Ge-doped 2H-MoS2 (P63/mmc) with 2.08% of S sites substituted (7.7×10²⁰ cm⁻³) (layered bulk crystal, periodic neutral dopants, pristine r2SCAN+rVV10 cell, no SOC) was studied in LAK on r²SCAN+rVV10 geometries (remark: not checked against measurements), where its host-core-aligned shift of the conduction band minimum (CBM) with doping equals 0.010 eV, its remaining spectral weight at the bottom of the conduction band equals 94 % and its Ge character at the bottom of the conduction band equals 0.2 %.